## amorphous GaZnO_x (Ga/Zn = 1/5), O atom (neighbours Ga at 1.83 Å (which has 3 O), Ga at 1.91 Å (4 O), Zn at 2.09 Å (5 O); 2.64 Å from the defect) at an O vacancy (charge +1; the missing O was bonded to 1 Ga and 2 Zn; nearest metals Ga at 1.8 Å, Zn at 1.8 Å, Zn at 1.8 Å, Zn at 3.1 Å and Zn at 3.4 Å)
LAK on r2SCAN geometries results
remark: not checked against measurements; a learned potential made the glass; this form is never the stable one in HSE06
¹⁷O isotropic hyperfine coupling constant: -61.6 MHz
principal value of A(¹⁷O) with the smallest magnitude: -49.3 MHz
principal ¹⁷O HFCC (middle in magnitude): -49.4 MHz
largest-magnitude principal component of the oxygen-17 hyperfine interaction: -86.1 MHz

## gas-phase reaction SiMe(NMe2)3 + H2O → Si(NMe2)3(OH) + CH4
transition-state theory on ωB97M(2)//PBE0-D3(BJ) results
remark: not checked against measurements; the barrier from the reactants' complex may be much higher
log10(k′/s⁻¹), with k′ the pseudo-first-order rate constant at 100 Pa co-reactant and 200 °C: -21.4
log10(k′/s⁻¹), with k′ the pseudo-first-order rate constant at 100 Pa co-reactant and 300 °C: -17.4
log10(k′/s⁻¹), with k′ the pseudo-first-order rate constant at 100 Pa co-reactant and 400 °C: -14.5

## clean (0001) facet of α-phase Al2O3, ordered monolayer of C6H6O (R-OH → RO* + H*, R = phenyl, H* on a surface anion), 5.11 molecules/nm², 2 per cell
BEEF-vdW on rev-vdW-DF2 geometries results
remark: not checked against measurements
ΔE_rxn per molecule (vs uncoated surface + gas, negative if favourable): -1.70 eV

## amorphous phase of InGaZnO4 (3 K/ps quench), Ga atom (bonded to 4 O; 3.30 Å from the defect) at interstitial H (charge -1; as H on metal; nearest metals Zn at 1.7 Å, Ga at 1.8 Å, Ga at 3.0 Å, Zn at 3.3 Å and Ga at 3.3 Å)
r2SCAN results
remark: such values missed their lab check; a learned potential made the glass; usually not the lowest form at this charge; includes a lasting rearrangement of the glass
C_Q (e²qQ/h) of ⁷¹Ga: 10.4 MHz
EFG asymmetry parameter η: 0.85

## wurtzite ZnO with 4.17% Li and 4.17% B on the cation sublattice, 0 GPa, Zn44Li2B2O48 quasirandom supercell, single configuration
HSE06 results
remark: not checked against measurements
longitudinal sound velocity v_33^D: 6.47 km/s

## fcc-Ir(111)/F/fcc-Ir(111) with an interfacial F areal density of 3.5 nm⁻², stack order bottom → top, close-packed atomic rows parallel, both electrodes aligned
r2SCAN + Landauer transport results
remark: this method missed its lab check on sharp joins of pure metals; an idealized interface
RA: 0.484 fΩ m²
average probability of electron reflection: 47.8 %
Landauer conductance per unit cross-sectional area: 0.9889 ×10¹⁵ S/m²

## rubidium–ruthenium neutral-atom pair in isolation, lowest-energy spin-unrestricted solution found
scalar-relativistic r2SCAN results
number of spin-up minus spin-down electrons with the atoms 1.4 Å apart: 1
number of spin-up minus spin-down electrons with the atoms 1.5 Å apart: 1
number of spin-up minus spin-down electrons with the atoms 1.6 Å apart: 1
number of spin-up minus spin-down electrons with the atoms 1.8 Å apart: 1
number of spin-up minus spin-down electrons with the atoms 2 Å apart: 1
number of spin-up minus spin-down electrons with the atoms 2.2 Å apart: 3

## vacancy-compensated Sm-doped ZrO2 (monoclinic, P21/c) with 6.25% Sm on cation sites and 1.56% vacancies on O sites, 0 GPa, Zr30Sm2O63 quasirandom supercell, single configuration
LDA results
average low-frequency dielectric constant at constant strain: 19.2
smallest principal component of the clamped static dielectric tensor: 16.2
median principal value of the static relative permittivity tensor, constant strain: 19.8
maximum principal static dielectric constant, strain-clamped: 21.7

## Ru(0001) with one hcp-bound O atom per four top-layer Ru atoms (2×2 periodicity), surface Ru atom (bonded to 9 Ru, and to C of the adsorbate; 1.2 Å below the adsorbate-free surface's top heavy atom) beside intact adsorbed HfCp2Me2, 0.99 nm⁻² coverage
PBEsol ΔSCF on r2SCAN+rVV10 geometries results
remark: its lab check passed, but had no case like this; at best metastable, as a reacted form is lower
Ru 3d5/2 binding energy (referenced to the Fermi level, calibrated to one measured line): 279.71 eV
ΔBE(Ru 3d5/2) vs. the substrate peak: -0.28 eV

## hafnium zinc antimonide Hf5ZnSb3 (P63/mcm, hexagonal), r²SCAN geometry
PBEsol + Boltzmann transport with a constant mean free path results
remark: the same calculation in r2SCAN missed its lab check
apparent Hall density at T = 295 K based on the magnitude of the average R_H: 4.10 ×10²² cm⁻³
μ_H(295 K) per nm of mean free path: 0.620 cm2/V·s

## bare Rh(111), N atom (in C6H18N3Sn; bonded to 2 C and Sn) of reacted Sn(NMe2)4 (split into C6H18N3Sn (on Rh) and C2H6N (on Rh)), coverage 1.01 per nm²
PBEsol ΔSCF on r2SCAN+rVV10 geometries results
remark: its lab check passed, but had no case like this; other products may be lower; the hole is probably overscreened in this small cell; a charge-transfer final state, so the main line may lie higher
N 1s binding energy (referenced to the Fermi level, calibrated to one measured line): 398.09 eV

## P-doped 2H-MoS2 (P63/mmc) with 2.08% of S sites substituted (7.7×10²⁰ cm⁻³), layered bulk, neutral dopants in a periodic supercell, undoped r2SCAN+rVV10 lattice parameters, without SOC
r2SCAN on r2SCAN+rVV10 geometries results
remark: the same calculation in HSE06 missed its lab check
calculated shift in band-gap energy when the undoped host is given as many holes, balanced by a uniform negative background charge: 0.009 eV
hole optical effective mass (undoped host, same hole concentration, jellium background): 0.861 m_0
unscreened plasmon energy of the undoped host at matched hole density in a homogeneous neutralizing background: 1.11 eV

## layered hexagonal (held flat) ZnO with Mg on 25% of the cation sites, with the dopants filling adjacent basal planes in turn, stress-free, Zn36Mg12O48 cell
r2SCAN+rVV10 results
remark: not checked against measurements
a-axis lattice parameter: 3.438 Å
unit-cell parameter c: 4.346 Å

## a parallel bilayer of BN midway between Ab Bc and Ab Ca stacking, sites lettered from the bottom, anions in capitals
HSE06-D3(BJ) on r2SCAN+rVV10 geometries results
remark: not checked against measurements; sensitive to the layer spacing, which this method didn't relax
energy relative to Ab Bc stacking: 3.53 meV per unit cell

## gaseous TiF2, name: titanium difluoride
ωB97M-V//ωB97X-D3(BJ) results
energy of the relaxed cation relative to the cation at the neutral geometry: -0.23 eV
E(anion//anion) − E(anion//neutral): -0.07 eV

## the fourth intermediate in the aqueous cleavage of the Si-N bond of Si(NHSiH3)(NH2)2-NHSiH3 (a cluster model of silicon nitride) by acid hydrolysis with H3O⁺, 3 further explicit waters, etchant at 1 mol/L, associative path; at this point: adduct
ωB97M-V/SMD//B3LYP-D4 results
Si–N(leaving group) Wiberg bond index: 0.42
IAO atomic charge at the Si centre: 1.74 e
IAO atomic charge on the departing N atom: -0.93 e
WBI(Si–O, new bond): 0.76

## electron-induced loss of a singly charged fluorine cation from gas-phase TaO2F leaving neutral TaO2 and 2 free electrons
CCSD(T)//ωB97X-D3(BJ) results
remark: not checked against measurements
thermochemical onset at 0 K: 23.28 eV

## cubic boron monoarsenide (F-43m, cubic), Ge_{B} center, under the most favourable growth conditions for the dopant, Δμ_Ge = -0.18 eV and Δμ_B = -0.24 eV relative to the elemental phases
r2SCAN with HSE06 band edges results
remark: not checked against measurements
defect formation energy of the +1 charge state for E_F at the valence band edge: 1.16 eV
formation energy for E_F in the middle of the band gap: 2.07 eV

## oxygen–arsenic neutral-atom pair in isolation, in the lowest electronic state located
scalar-relativistic r2SCAN results
highest occupied molecular orbital energy at a separation of 0.15 Å: -3.13 eV
highest occupied molecular orbital energy at a separation of 0.2 Å: -3.05 eV
highest occupied molecular orbital energy at a separation of 0.25 Å: -2.31 eV
highest occupied molecular orbital energy at a separation of 0.3 Å: -2.17 eV
highest occupied molecular orbital energy at a separation of 0.35 Å: -2.49 eV
highest occupied molecular orbital energy at a separation of 0.4 Å: -3.09 eV

## reactant adduct in the vapor-phase ligand-exchange step Al(CH3)2Cl + AlH3 → AlH(CH3)Cl + AlH2(CH3), in the singlet electronic state
PBE0-D3(BJ)//ωB97X-D3(BJ) results
remark: not checked against measurements
enthalpy change from the free reactants at 298 K: -139.0 kJ mol⁻¹

## L12 Al3Sc (Pm-3m), r2SCAN structure
HSE06 results
ρ₀ × λ, isotropic constant electron mean free path: 13.3 ×10⁻¹⁶ Ω m²

## Te on S's site in free-standing monolayer GaS
HSE06 results
remark: the defect holds the carrier little better than the perfect sheet does; such values missed their lab check
charge-state transition level (+/0) referenced to the VBM: -0.26 eV
charge-state transition level (+/0) under the CBM: 3.49 eV
(+1/0) charge transition level relative to the vacuum level: -7.03 eV
charge-state transition level (0/2−) referenced to the VBM: 3.87 eV
charge-state transition level (0/2−) under the CBM: -0.63 eV
(0/-2) charge transition level relative to the vacuum level: -2.90 eV

## YAl3N4 (Cm), Si on N's site, an ordered alloy, on the 2a site with 4 Al neighbours at a mean 2.02 Å
DD-RSH-CAM results
remark: this charge state isn't settled
nearest-neighbour Si–N distance, charge state +5: 1.72 Å
distance of the Si atom from the lattice site, charge +5: 1.85 Å
nearest-neighbour Si–N distance, charge state +4: 1.73 Å
distance of the Si atom from the lattice site, charge +4: 1.92 Å
nearest-neighbour Si–Al distance, charge state 0: 2.44 Å
distance of the Si atom from the lattice site, charge 0: 0.24 Å

## free-standing (001) slab of nonpolar orthorhombic (Pbcn) Hf0.5Zr0.5O2 with 6 cation layers, Miller indices referred to a 5.0 × 5.7 × 5.2 Å cell, alternating Hf and Zr planes, 1 H2O adsorbed per 28 Å² cell on each surface
LDA on r2SCAN+rVV10 geometries results
remark: not checked against measurements
formation energy relative to monoclinic P21/c bulk and gas-phase H2O at 0 K: 374.7 meV per cation
energy of the parent bulk crystal relative to the bulk monoclinic (P21/c) phase: 194.3 meV per cation